Task: estimate the MACE-MPA-0+D3(BJ) (machine-learned potential) result for LiSc2BiO6 (R3).
Answer: G_VRH 55.52 GPa, E_VRH 143.4 GPa, elastic modulus C11 202.4 GPa, elastic modulus C12 92.58 GPa, elastic modulus C13 65.38 GPa and elastic modulus C33 186.7 GPa

Task: estimate the PET-MAD-S 1.6 (machine-learned potential) result for AgTlSe2O8 (C2/m).
Answer: G_VRH 14.52 GPa, E_VRH 37.87 GPa, Poisson's ratio νH in the Hill approximation 0.304, polycrystalline P-wave velocity 3.072 km/s, polycrystalline transverse sound velocity 1.630 km/s and Debye temperature from elastic wave velocities 219.2 K

Task: estimate the r²SCAN result for Y3AlC (Pm-3m).
Answer: G_VRH 69.79 GPa, E_VRH 163.8 GPa, elastic modulus C11 184.4 GPa, elastic modulus C12 33.34 GPa, elastic modulus C44 66.21 GPa and Poisson's ratio νH in the Hill approximation 0.174

Task: estimate the PET-OMat-S+D3(BJ) (machine-learned potential) result for ZrTeS4 (P2/m).
Answer: G_VRH 21.59 GPa, E_VRH 53.54 GPa and Poisson's ratio νH in the Hill approximation 0.240

Task: estimate the SevenNet-0 (machine-learned potential) result for Zr3VRu4 (Im-3m).
Answer: G_VRH 34.00 GPa, E_VRH 96.50 GPa, max. Γ phonon freq. (computed cell) 177.7 cm^-1, ΔE_mix vs. Pm-3m VRu and Pm-3m ZrRu 56.35 meV per atom, Poisson's ratio νH in the Hill approximation 0.419 and polycrystalline P-wave velocity 5.206 km/s

Task: estimate the LDA result for Na2LiTaS4 (P-42m).
Answer: G_VRH 4.38 GPa, E_VRH 11.60 GPa, elastic modulus C11 28.22 GPa, elastic modulus C12 2.79 GPa and elastic modulus C13 2.06 GPa

Task: estimate the PET-OMat-S (machine-learned potential) result for HfZn3 (Pm-3m).
Answer: G_VRH 20.06 GPa, E_VRH 56.40 GPa, elastic modulus C11 100.6 GPa, elastic modulus C12 98.85 GPa, elastic modulus C44 62.64 GPa and Poisson's ratio νH in the Hill approximation 0.406

Task: estimate the GGA-PBEsol result for InAl3P3Sb (Amm2).
Answer: G_VRH 34.07 GPa, E_VRH 87.81 GPa, Poisson's ratio νH in the Hill approximation 0.289, theoretical Vickers hardness (Hv, empirical model) 5.145 GPa, polycrystalline P-wave velocity 5.628 km/s and polycrystalline transverse sound velocity 3.068 km/s

Task: estimate the PET-OMat-S (machine-learned potential) result for In4GaAs2Bi3 (R3m).
Answer: G_VRH 16.43 GPa, E_VRH 42.66 GPa, elastic modulus C11 58.81 GPa, elastic modulus C12 24.36 GPa, elastic modulus C13 20.97 GPa and elastic modulus C33 67.54 GPa

Q: What does GFN1-xTB (tight binding) give for MgPb3Se3Te (R3m)?
A: The G_VRH is 19.14 GPa, the E_VRH is 50.73 GPa, the elastic modulus C11 is 105.5 GPa, the elastic modulus C12 is 68.40 GPa, the elastic modulus C13 is 31.24 GPa and the elastic modulus C33 is 41.27 GPa.

Task: estimate the PET-OMat-S (machine-learned potential) result for KAlPH (P63mc).
Answer: G_VRH 26.01 GPa, E_VRH 63.71 GPa, elastic modulus C11 93.33 GPa, elastic modulus C12 29.87 GPa, elastic modulus C13 18.05 GPa and elastic modulus C33 49.48 GPa

Task: estimate the MACE-MPA-0 (machine-learned potential) result for SrLiCu2 (R-3m).
Answer: G_VRH 17.08 GPa, E_VRH 43.33 GPa, elastic modulus C11 65.48 GPa, elastic modulus C12 24.91 GPa, elastic modulus C13 11.97 GPa and elastic modulus C33 55.64 GPa